HSEsol gives the (100) surface of Cs2MoOF5 [I4mm] (9.7 Å film) a calculated band gap of 2.99 eV.